Computed values

formula; space group; case; theory; remark; net magnetic moment μ [μB per atom]
PbVO3; P21/m; spins ferromagnetic; DFT (PBEsol); -; 0.20
Cr7Ga3; C2/m; -; TASK; doubtful; 0.98